a-HfO2 (6.7 OH/nm²), H2O adsorbed on a full inhibitor layer of aniline (bound by aniline + OH* → C6H6N* + H2O; 4.2 per nm²), A = 1.19 nm² per cell; r²SCAN+rVV10 (remark: one patch of a glass that a learned potential made); closest approach of the molecule's O to any surface Hf atom 2.32 Å; net Bader charge of the adsorbed molecule -0.01 e